DFT results

AlInGaBAs$_4$ (Pm) by MS1 -> formation energy referenced to the Pmm2 phases of In$_2$GaBAs$_4$ and Al$_2$GaBAs$_4$ 3.656 meV/atom